CaF2-type cobalt disilicide | G0W0 from r2SCAN | excited-electron lifetime at 2 eV from one-shot GW 17.4 fs | electron IMFP at 2 eV (G0W0) 8.8 nm | electron IMFP at 5 eV (G0W0) 2.9 nm | τ_h at 2 eV (G₀W₀) 5.1 fs | hole IMFP at 2 eV (G0W0) 1.2 nm
tetragonal ordered Al₂Ge₀.₅Si₀.₅Te (I4̄) | HSE06 with independent particles, at long wavelengths | static birefringence Δn (HSE06, IPA) 0.017 | HSE06 independent-particle refractive index in the long-wavelength limit 3.02